DFT results

Formula; Space group; Case; Functional; Density of electronic states g(E) within roughly 0.4 eV on either side of the Fermi level [states/eV per atom]
Ta3MoSi2C6; P3m1; neutral Ta vacancy (site 1 of 3), 48-atom cell; r2SCAN meta-GGA; 0.379